## BaIn3 in P63/mmc
r²SCAN results
hyperbolic bandwidth: 0.00 eV
⟨ε2^inter⟩ (800–2500 nm): 36

## PdSc3 in Immm, #71
r²SCAN results
hyperbolic bandwidth: 0.00 eV
⟨ε2^inter⟩ (800–2500 nm): 29